DFT results

## Ag2CuPSe4 in I-4, conduction electrons
HSE06 with spin–orbit coupling results
Seebeck coefficient at 300 K (doping 1e+18 per cm³): -243 μV/K
Seebeck coefficient at 300 K (doping 1e+19 per cm³): -89 μV/K
Seebeck coefficient at 300 K (doping 1e+20 per cm³): -33 μV/K